Calculated properties

Crystal & Symmetry & Functional & Calculated band gap [eV] \\
\hline
Ga2AlB3N6 & P3m1 & GW (G₀W₀@PBEsol) & 4.10 \\